Simulation summary

| Crystal | Symmetry | Functional | Bulk modulus [GPa] |
|---|---|---|---|
| CaIn intermetallic | #221 | GGA-PBEsol | 38 |